Simulation summary

Calculations on 3-hexyne adsorbed on α-cristobalite SiO2(101) with 2.4 OSiMe3 and 2.4 OH per nm² (molecular adsorption, coverage 0.61 nm⁻²) with HSE06-D3//r2SCAN+rVV10 (remark: not checked against measurements; distant slab atoms move, so it may depend on the cell's size; one of several forms of this termination; at best metastable, as a reacted form is lower in r2SCAN+rVV10) yield an energy of adsorption, negative when adsorption is favorable of -0.74 eV.